Calculated properties

RbYCl4 (C2/c); r2SCAN+rVV10; formation energy from the elements -2.58 eV/atom
Cd(H2PO3)2·H2O (P-1); r2SCAN+rVV10 shifted to the HSE06 gap; n(589 nm, E nearly ⊥ ac) 1.59; principal index of refraction at λ = 589 nm with vibration direction 42° from c 1.61; real part of the refractive index at 589 nm with the electric field 23° off the a axis 1.65
Mg3RhPt2In3 (P-62m); DFT-r2SCAN; real part of the relative permittivity at 633 nm -13; Im(ε) at 633 nm 15
La3Ag2Au (Cmmm); DFT-r2SCAN; reflectance trough wavelength 610 nm; reflectance at the local minimum of the reflection spectrum 53 %